Simulation summary

single Zr atom on freestanding pristine monolayer InSe (TS for passing through the sheet) was studied in r2SCAN+rVV10 (remark: the spin state depends on the k-mesh; the highest hop lies on one face, not in the crossing), where its Hirshfeld spin moment of Zr equals 2.24 Bohr magnetons and its total magnetization equals 4 Bohr magnetons.